In experiments on Ag2Se (β, orthorhombic, P212121), the band gap is 0.15 eV (bulk). Ag2Se (Pnma) was studied in HSE06, where its calculated band gap equals 0.28 eV.

Within r2SCAN, against HSE06's band edges, Pd on Hf's site in Hf2(CN2)N2 (P-3m1) is found to have a defect's donor level, below the conduction-band bottom of 2.71 eV, a defect's acceptor level, above the valence-band top of 1.27 eV, a defect's deepest level, from the nearer band edge of 1.27 eV, a peak of the defect's emission of 1.38 eV and a defect's classical barrier to capture of 0.72 eV.

Within r2SCAN+rVV10, Ag2Cd3Cl8 (R-3m) is found to have a volume of 24.5 Å³/atom.

Within r2SCAN, against HSE06's band edges, Cuᵢ in HfTiO₄ (P2₁2₁2) is found to have a defect's donor level, below the conduction-band bottom of 0.47 eV and a defect's deepest level, from the nearer band edge of 1.85 eV.

Within r²SCAN, GaSi₃C₃N(0 1 0) surface (Pm) is found to have an ionization energy of 5.02 eV.

Within PBE0, SrZn₇Hf₈F₄₈ (R3̄) (NM calculation) is found to have a calculated band gap of 9.42 eV.

Within r2SCAN+rVV10, Sr₂AgZn₇ (Amm2) is found to have a density of 6.12 g/cm³, an energy above competing phases of 38 meV/atom, a cohesive energy of 2.09 eV/atom and a states at Fermi level of 0.60 per eV per atom.

TaNiB₂ (Pnma) was studied in r²SCAN, where its elongation of the equilibrium shape equals 1.02, its flatness of the equilibrium shape equals 1.07, its share of the equilibrium shape on its main form of face equals 29 %, its mean surface energy of the equilibrium shape equals 3.027 J/m², its formation energy of a 5 nm particle equals -0.446 eV per atom and its sphericity of the equilibrium shape equals 0.94.

Within r²SCAN, Ra₂As₂O₇ (P1̄) is found to have a depth of the self-trapped hole's level of 2.31 eV and a hole self-trapping energy of 1.034 eV.

Within r2SCAN+rVV10, MgCd₂S₃ (Cmc2₁) is found to have a bulk modulus of 62 GPa.

Ca₇AlMo₈O₃₂ (P1) was studied in r2SCANh, where its volume equals 12.6 Å³/atom.

Within r²SCAN, WRu2 (Immm) is found to have a formation energy of 0.12 eV/atom.